monoclinic O2Zr, Ca–Ta complex (CaZr–TaZr), defect charge -2, electron spin 1/2, point symmetry ~C1 by DFT-HSE06 => net spin on all the Ca atoms 0.00 electrons, net spin on all the O atoms 0.24 electrons, net spin on all the Ta atoms 0.64 electrons, net spin on all the Zr atoms 0.12 electrons
cubic O3Y2 in Ia-3, No. 206, Ca–Hf complex (CaY–HfY), +1 charge state, spin-1/2, at Y sites with 6 and 6 O neighbors at average distances of 2.28 and 2.28 Å respectively, near-C1 symmetry by DFT-HSE06 => net spin on all the Ca atoms 0.00 electrons, net spin on all the Hf atoms 0.00 electrons, net spin on all the O atoms 1.02 electrons, net spin on all the Y atoms -0.02 electrons